Within r2SCAN on HSE06 geometries, the Ba_Hf–Nb_Hf pair in monoclinic hafnium oxide (#14) (charge 0, spin 1/2, about C1 symmetry, nucleus: Hf with 7 O at 2.00 to 2.77 Å, 2.77 Å from the atom with the most spin) (remark: this charge is never the stable one; the isotropic part lacks core polarization) is found to have an isotropic component of the ¹⁷⁷Hf hyperfine tensor of -14.2 MHz and a ¹⁷⁷Hf anisotropic hyperfine parameter b (A∥ = a + 2b) of 0.28 MHz.